{"formula": "SbSe", "sg": "P-3m1, trigonal", "xc": "rVV10", "computed gap between filled and empty levels [eV]": 0.000}
{"formula": "Ag2ZnSnSTe3", "sg": "Cm, monoclinic", "case": "Te-site As (site 2 of 2), on 1 of 12 sublattice sites", "xc": "r²SCAN+D3(BJ)-ATM", "computed gap between filled and empty levels [eV]": 0.000}
{"formula": "Ag2GaBO4", "sg": "I-4", "case": "Ni substituting for Ag (site 2 of 2), 25% Ni", "xc": "DFT-PBEsol", "computed gap between filled and empty levels [eV]": 0.000}
{"formula": "KTlTe2", "sg": "I4/mcm", "case": "I substituting for Te, 1 in 16", "xc": "optB86b-vdW", "computed gap between filled and empty levels [eV]": 0.000}
{"formula": "Pt2AgS3", "sg": "P-3m1, trigonal", "case": "neutral antisite Pt on the Ag sublattice, periodic cell with 36 atoms", "xc": "DFT-HSE06", "computed gap between filled and empty levels [eV]": 0.000, "net spin moment of the cell [μB]": 1, "largest spin moment on one atom [μB]": 0.523}
{"formula": "Mo2SSe2Te", "sg": "R3m, rhombohedral", "case": "neutral antisite Mo on the Te sublattice, periodic cell with 24 atoms", "xc": "DFT-HSE06", "computed gap between filled and empty levels [eV]": 0.000, "net spin moment of the cell [μB]": 2, "largest spin moment on one atom [μB]": 1.999}
{"formula": "Cs3CuF6", "sg": "P-1, triclinic", "case": "neutral vacant F site (site 3 of 3), periodic cell with 30 atoms", "xc": "DFT-HSE06", "computed gap between filled and empty levels [eV]": 2.439, "net spin moment of the cell [μB]": 5, "largest spin moment on one atom [μB]": 1.207}
{"formula": "Si6CGe5", "sg": "C222, orthorhombic", "case": "neutral vacant Ge site (site 2 of 3), periodic cell with 24 atoms", "xc": "MS-PBEl", "computed gap between filled and empty levels [eV]": 0.000}
{"formula": "Mg2RhBiO6", "sg": "R3, rhombohedral", "xc": "r²SCANh", "computed gap between filled and empty levels [eV]": 1.239}
{"formula": "Al4CO4", "sg": "Cmc2_1, orthorhombic", "case": "Al-site Pb (site 3 of 3), Pb doping level: 3.12%", "xc": "DD-r²SCANH", "computed gap between filled and empty levels [eV]": 3.304, "net spin moment of the cell [μB]": 1, "largest spin moment on one atom [μB]": 0.260}
{"formula": "CaCr2Se4", "sg": "P2/m, monoclinic", "case": "Se-site Br (4-fold site), on 1 of 16 sublattice sites", "xc": "DFT-HSE06", "computed gap between filled and empty levels [eV]": 0.547, "net spin moment of the cell [μB]": 25, "largest spin moment on one atom [μB]": 3.659}
{"formula": "Hf3S4SeTe", "sg": "Cm, monoclinic", "case": "Se-site Sb, on 1 of 4 sublattice sites", "xc": "HSE06+D3(BJ)", "computed gap between filled and empty levels [eV]": 0.000}
{"formula": "Y4S3O4", "sg": "Amm2, orthorhombic", "case": "O-site As (site 2 of 3), on 1 of 12 sublattice sites", "xc": "DFT-HSE06", "computed gap between filled and empty levels [eV]": 0.716, "net spin moment of the cell [μB]": 1, "largest spin moment on one atom [μB]": 0.468}
{"formula": "Zn2Sn2AsSb3", "sg": "C2, monoclinic", "xc": "PBEsol+D3(BJ)", "computed gap between filled and empty levels [eV]": 0.053}
{"formula": "CdHg5Se2Te4", "sg": "Cm", "case": "neutral Hg-on-Se antisite (next to 4 Hg), 36-atom cell", "xc": "DFT (LDA)", "computed gap between filled and empty levels [eV]": 0.000}
{"formula": "Sn2Ge5Si9", "sg": "P1", "case": "Mg substituting for Sn (next to 2 Ge and 2 Si), 1 in 4", "xc": "DFT-PBEsol", "computed gap between filled and empty levels [eV]": 0.000}